BaLaSe2F (space group P4/nmm) | MS2 | computed lowest direct band-gap energy E<sub>dir</sub> 0.521 eV